Calculated properties

| Compound | Symmetry | Functional | Result |
|---|---|---|---|
| La2Zn5Ge | Cmcm, no. 63 | r²SCAN | orbital-resolved DOS at EF for La 5d (eV⁻¹ per La atom) 0.91; orbital-resolved DOS at EF for La 4f (eV⁻¹ per La atom) 0.10; orbital-resolved DOS at EF for Zn 3d (eV⁻¹ per Zn atom) 0.009; orbital-resolved DOS at EF for Ge 4s (eV⁻¹ per Ge atom) 0.009; orbital-resolved DOS at EF for Ge 4p (eV⁻¹ per Ge atom) 0.24 |
| Ni2Sb | P4/nmm, no. 129 | r²SCAN | orbital-resolved DOS at EF for Ni 3d (eV⁻¹ per Ni atom) 0.73; orbital-resolved DOS at EF for Sb 5s (eV⁻¹ per Sb atom) 0.063; orbital-resolved DOS at EF for Sb 5p (eV⁻¹ per Sb atom) 0.39 |
| LaMg2Al10 | Fmmm | r²SCAN | orbital-resolved DOS at EF for La 5d (eV⁻¹ per La atom) 0.77; orbital-resolved DOS at EF for La 4f (eV⁻¹ per La atom) 0.17; orbital-resolved DOS at EF for Al 3p (eV⁻¹ per Al atom) 0.30 |
| Ta3Mn | P4/mmm, no. 123 | r²SCAN | orbital-resolved DOS at EF for Ta 5d (eV⁻¹ per Ta atom) 0.54; orbital-resolved DOS at EF for Mn 3d (eV⁻¹ per Mn atom) 0.39 |
| VCoRuAl | F-43m, no. 216 | r²SCAN | orbital-resolved DOS at EF for V 3d (eV⁻¹ per V atom) 0.94; orbital-resolved DOS at EF for Co 3d (eV⁻¹ per Co atom) 0.47; orbital-resolved DOS at EF for Ru 4d (eV⁻¹ per Ru atom) 0.33; orbital-resolved DOS at EF for Al 3p (eV⁻¹ per Al atom) 0.17 |
| Ba3Ag2Ga2 | C2/m, no. 12 | r²SCAN | orbital-resolved DOS at EF for Ba 5d (eV⁻¹ per Ba atom) 0.93; orbital-resolved DOS at EF for Ag 4d (eV⁻¹ per Ag atom) 0.029; orbital-resolved DOS at EF for Ga 4s (eV⁻¹ per Ga atom) 0.039; orbital-resolved DOS at EF for Ga 4p (eV⁻¹ per Ga atom) 0.84 |
| YScW2C3 | Cm | r²SCAN | orbital-resolved DOS at EF for Y 4d (eV⁻¹ per Y atom) 0.27; orbital-resolved DOS at EF for Sc 3d (eV⁻¹ per Sc atom) 0.26; orbital-resolved DOS at EF for W 5d (eV⁻¹ per W atom) 0.37; orbital-resolved DOS at EF for C 2p (eV⁻¹ per C atom) 0.079 |
| Ti2PdSn | I4/mmm, no. 139 | r²SCAN | orbital-resolved DOS at EF for Ti 3d (eV⁻¹ per Ti atom) 1.00; orbital-resolved DOS at EF for Pd 4d (eV⁻¹ per Pd atom) 0.24; orbital-resolved DOS at EF for Sn 5s (eV⁻¹ per Sn atom) 0.010; orbital-resolved DOS at EF for Sn 5p (eV⁻¹ per Sn atom) 0.24 |
| LaCuGe3 | P2/m, no. 10 | r²SCAN | orbital-resolved DOS at EF for La 5d (eV⁻¹ per La atom) 0.28; orbital-resolved DOS at EF for La 4f (eV⁻¹ per La atom) 0.079; orbital-resolved DOS at EF for Cu 3d (eV⁻¹ per Cu atom) 0.064; orbital-resolved DOS at EF for Ge 4s (eV⁻¹ per Ge atom) 0.040; orbital-resolved DOS at EF for Ge 4p (eV⁻¹ per Ge atom) 0.16 |
| Zr2Rh5In | Pbam, no. 55 | r²SCAN | orbital-resolved DOS at EF for Zr 4d (eV⁻¹ per Zr atom) 0.20; orbital-resolved DOS at EF for Rh 4d (eV⁻¹ per Rh atom) 0.74; orbital-resolved DOS at EF for In 5s (eV⁻¹ per In atom) 0.021; orbital-resolved DOS at EF for In 5p (eV⁻¹ per In atom) 0.21 |
| Sr2Pd2Pb | C2/c, no. 15 | r²SCAN | orbital-resolved DOS at EF for Sr 4d (eV⁻¹ per Sr atom) 0.49; orbital-resolved DOS at EF for Pd 4d (eV⁻¹ per Pd atom) 0.33; orbital-resolved DOS at EF for Pb 6s (eV⁻¹ per Pb atom) 0.033; orbital-resolved DOS at EF for Pb 6p (eV⁻¹ per Pb atom) 0.97 |
| SrTi2Pt2 | I4/mmm, no. 139 | r²SCAN | orbital-resolved DOS at EF for Sr 4d (eV⁻¹ per Sr atom) 0.58; orbital-resolved DOS at EF for Ti 3d (eV⁻¹ per Ti atom) 0.86; orbital-resolved DOS at EF for Pt 5d (eV⁻¹ per Pt atom) 0.10 |
| BaSrAuGeSi2 | Fmmm, no. 69 | r²SCAN | orbital-resolved DOS at EF for Ba 5d (eV⁻¹ per Ba atom) 0.31; orbital-resolved DOS at EF for Sr 4d (eV⁻¹ per Sr atom) 0.16; orbital-resolved DOS at EF for Au 5d (eV⁻¹ per Au atom) 0.022; orbital-resolved DOS at EF for Ge 4s (eV⁻¹ per Ge atom) 0.008; orbital-resolved DOS at EF for Ge 4p (eV⁻¹ per Ge atom) 0.14; orbital-resolved DOS at EF for Si 3p (eV⁻¹ per Si atom) 0.14 |
| TiNb2Te4Se2 | R3m, no. 160 | r2SCAN+rVV10 | orbital-resolved DOS at EF for Ti 3d (eV⁻¹ per Ti atom) 1.81; orbital-resolved DOS at EF for Nb 4d (eV⁻¹ per Nb atom) 0.55; orbital-resolved DOS at EF for Te 5s (eV⁻¹ per Te atom) 0.006; orbital-resolved DOS at EF for Te 5p (eV⁻¹ per Te atom) 0.14; orbital-resolved DOS at EF for Se 4p (eV⁻¹ per Se atom) 0.15 |
| ScHf4Zr4 | I4/mmm, no. 139 | r²SCAN | orbital-resolved DOS at EF for Sc 3d (eV⁻¹ per Sc atom) 1.36; orbital-resolved DOS at EF for Hf 5d (eV⁻¹ per Hf atom) 1.07; orbital-resolved DOS at EF for Zr 4d (eV⁻¹ per Zr atom) 1.20 |
| BaNi2Ga | R-3m, no. 166 | r²SCAN | orbital-resolved DOS at EF for Ba 5d (eV⁻¹ per Ba atom) 0.30; orbital-resolved DOS at EF for Ni 3d (eV⁻¹ per Ni atom) 0.46; orbital-resolved DOS at EF for Ga 4s (eV⁻¹ per Ga atom) 0.024; orbital-resolved DOS at EF for Ga 4p (eV⁻¹ per Ga atom) 0.41 |